crystal & functional & remark & result \\
\hline
non-crystalline Ge₂₉Se₇₁ & r²SCAN & a learned potential made the glass & zero-frequency dielectric constant 7.410 \\
a-Ti₅₃Zr₄₇ & r²SCAN & a learned potential made the glass; some cells are partly ordered; not converged & Seebeck coefficient at 300 K 3.1 μV K⁻¹ \\
non-crystalline Sb₂₃Ga₁₇Se₆₀ & r2SCAN+rVV10 & a learned potential made the glass & average Ga Born effective charge Z* 2.57 e; average Sb Born effective charge Z* 3.11 e; average Se Born effective charge Z* -1.93 e \\
a-Fe₇₂Co₁₈P₁₀ & r²SCAN & a learned potential made the glass; some cells are partly ordered & phonon heat capacity C_v(100 K) in the harmonic approximation 0.244 J g⁻¹ K⁻¹; phonon heat capacity C_v(150 K) in the harmonic approximation 0.333 J g⁻¹ K⁻¹; phonon heat capacity C_v(200 K) in the harmonic approximation 0.380 J g⁻¹ K⁻¹; phonon heat capacity C_v(250 K) in the harmonic approximation 0.406 J g⁻¹ K⁻¹; phonon heat capacity C_v(300 K) in the harmonic approximation 0.422 J g⁻¹ K⁻¹; phonon heat capacity C_v(400 K) in the harmonic approximation 0.439 J g⁻¹ K⁻¹ \\
amorphous Si55Ca37Ti8 oxide & r2SCAN+rVV10 & a learned potential made the glass & Cahill-Watson-Pohl minimum thermal conductivity at T = 300 K 1.0 W/(m·K); κ_min (Cahill-Pohl, high-T limit) 1.2 W/(m·K); longitudinal speed of sound 5.67 km/s; shear-wave velocity V_S 3.13 km/s \\
amorphous W50B37Si8Ta5 & r²SCAN & a learned potential made the glass; not converged & Seebeck coefficient at 300 K -3.3 μV K⁻¹ \\
a-Fe₇₆B₁₆Ta₈ & r²SCAN & a learned potential made the glass & phonon heat capacity C_v(100 K) in the harmonic approximation 0.202 J g⁻¹ K⁻¹; phonon heat capacity C_v(150 K) in the harmonic approximation 0.280 J g⁻¹ K⁻¹; phonon heat capacity C_v(200 K) in the harmonic approximation 0.326 J g⁻¹ K⁻¹; phonon heat capacity C_v(250 K) in the harmonic approximation 0.354 J g⁻¹ K⁻¹; phonon heat capacity C_v(300 K) in the harmonic approximation 0.372 J g⁻¹ K⁻¹; phonon heat capacity C_v(400 K) in the harmonic approximation 0.393 J g⁻¹ K⁻¹ \\
non-crystalline As₂₉Ge₁₆Si₁₃Te₄₂ & r2SCAN+rVV10 & a learned potential made the glass; this method failed its lab check; its conductivities tend to be low & Allen-Feldman thermal conductivity at 100 K 0.121 W/(m·K); Allen-Feldman thermal conductivity at 150 K 0.126 W/(m·K); Allen-Feldman thermal conductivity at 200 K 0.128 W/(m·K); Allen-Feldman thermal conductivity at 250 K 0.129 W/(m·K); Allen-Feldman thermal conductivity at 400 K 0.131 W/(m·K); Allen-Feldman thermal conductivity at 500 K 0.131 W/(m·K) \\